DFT results

At the DFT (PBE) level, Cs2MgPb4 (Cmc21) shows an enthalpy of formation of -0.17 eV/atom.